Calculated properties

Q: What does TPSS give for alpha-elemental tin?
A: The density of states N(E) averaged over approximately EF ± 0.2 eV is 0.071 states/eV per atom.